Simulation summary

crystal & symmetry & method & mass density [g/cc] & formation energy ΔEcp relative to the most competing phases [meV per atom] & cohesive energy per atom [eV/atom] \\
\hline
Li3CuS2 & P-4m2 & PBE & 2.76 & 19 & 3.45 \\